DFT results

Compound	Symmetry	System	Theory	Result
LiSr$_{2}$Mg$_{2}$ScN$_{4}$	#14	-	DFT (r2SCAN)	V/N 14.6 Å³/atom
LaRh$_{2}$Al$_{3}$	#63	-	DFT (r2SCAN)	RMS Fermi velocity v$_{F}$,rms 4.69 10⁵ m/s; unscreened plasma frequency along a 3.59 eV; plasma frequency for light polarized along b 3.99 eV; c-axis plasma frequency 3.61 eV
YB$_{3}$O$_{6}$	#4	-	DFT (r2SCAN)	flatness of the minimum-surface-energy crystal shape 1.15; dominant facet family's share of the equilibrium crystal shape (ECS) area 29 %; weighted surface energy of the Wulff shape 1.10 J m⁻²
Ti2AuN	Cmcm	(001) surface	DFT (r2SCAN)	workfunction 3.98 eV